Computed values

Task: estimate the PBE+D3(BJ) result for Cu2Cd5 (P6_3/mmc) (-0.75% uniaxial strain along [0001]).
Answer: volume 18 Å³/atom

Q: What does vdW-DF-C09 give for Ti2RuCu (P4/mmm)?
A: The density of states within about 0.2 eV of the Fermi level is 0.951 states/eV per atom and the mean Fermi velocity is 2.666 10⁵ m/s.